layered hexagonal (held flat) GaN with B on 4.17% of the cation sites, clamped to the wurtzite phase's (0001) plane at -3% biaxial strain, one quasi-random Ga46B2N48 cell | r2SCAN+rVV10 | Q_Bader(Ga), mean 1.65 e | Q_Bader(B), mean 2.28 e | Q_Bader(N), mean -1.68 e